DFT results

We ran r²SCAN on hexagonal Cs35Au36 in No. 187 and found that its net magnetic moment μ is 0.0 μ_B/atom.